DFT results

At the r²SCAN level, In2Al6Sb5As3 [P3m1] (-0.5% (0001) biaxial strain) shows a median optical excitation energy of 4.026 eV, a strain energy of 0.571 meV per atom and an average of the two in-plane principal stresses (tension taken as positive) of -0.650 GPa.